Calculated properties

- lanthanum nickel silicide LaNi₂Si₂ (#139), neutral Si-site vacancy, silicon chemical potential at its upper limit: r2SCAN unrelaxed formation energy 3.01 eV, change of net moment 0.0 μB
- Y-Rh-Sn compound YRhSn (#189), (11-21) slab, outermost layer RhSn, subsurface Y and, on the other side, outermost layer 2 Rh, subsurface 2 Y: r2SCAN mean surface energy 1.20 J/m², mean tensile surface stress averaged over directions 1.6 N/m
- Fe5B2P (I4/mcm), (101) surface, ending in P over Fe: r2SCAN work function 4.9 eV
- C₁₄H₁₁LiO₄ (#2), Cl-on-O substitution, Wyck. 2i, x/a = 0.34, y/b = 0.28, z/c = 0.1: HSE06 transition level above valence band (+1/0) 2.81 eV, transition level below conduction band (+1/0) 1.63 eV
- BeSiAsP (Cc), Ni on Be's site: r2SCAN with HSE06 band edges transition level above valence band (+1/0) 0.23 eV, transition level below conduction band (+1/0) 1.48 eV, transition level above valence band (0/-1) 1.10 eV, transition level below conduction band (0/-1) 0.61 eV
- NaCl-type thulium mononitride (110), outermost layer TmN, subsurface TmN: r2SCAN (remark: 4f levels left out) filled surface states above valence top 0.33 eV, tensile surface stress averaged over directions 1.0 N/m
- strontium rhodium oxide Sr₂RhO₃ (#71), (001) slab, outermost layer O, subsurface Sr, from the bulk band edges: HSE06 ionization energy 3.0 eV
- lanthanum gallium nitride La₂GaN₃ (#15), Ga-on-N antisite defect, 4e (0, 0.99, 0.25), μi from equilibrium with the host's decomposition phases: r2SCAN with HSE06 band edges (remark: further charges may be stable) formation energy with Fermi level at valence band top (charge -2) 8.60 eV
- PtN₂S₂ (#12), S-site vacancy, in equilibrium with the host's decomposition products: r2SCAN+rVV10 with HSE06 band edges formation energy with Fermi level in mid gap 1.82 eV
- La-Mg-Zn compound La₃Mg₄Zn₄ (#71), (100) slab, outermost layer La₃Mg₄Zn₄, subsurface La₃Mg₄Zn₄: r2SCAN surface energy 1.0 J/m2
- rubidium lithium oxide RbLiO (#62), (101) slab, outermost layer 2 Rb, subsurface O, from the bulk band edges: r2SCAN electron affinity -0.4 eV
- RbZn₂(BO₃)Cl₂ (#155), interstitial H atom: r2SCAN with HSE06 band edges transition level above valence band (+1/-1) 3.72 eV, transition level below conduction band (+1/-1) 1.88 eV
- LaGaOS₂ (#57), O-site vacancy, optimal growth conditions for forming the defect: r2SCAN with HSE06 band edges (remark: further charges may be stable) formation energy with Fermi level at valence band top (charge 0) 1.16 eV, formation energy with Fermi level at valence band top (charge -1) 3.90 eV, formation energy with Fermi level at valence band top (charge -2) 6.58 eV
- thallium lutetium telluride TlLuTe₂ (#166), self-localized hole: r2SCAN+rVV10 (remark: no self-trapped carrier was found) trapping energy 0.00 eV
- ZnIn₂Te₃Se (#1), Zn-site vacancy: r2SCAN+rVV10 with HSE06 band edges (remark: further charges may be stable) unpaired electrons (charge 0) 2, unpaired electrons (charge -1) 1, unpaired electrons (charge -2) 0.00
- AgInSeS (#9): r2SCAN+rVV10 nearest neighbours (In–S) 2.48 Å, nearest neighbours (Ag–S) 2.50 Å, nearest neighbours (In–Se) 2.58 Å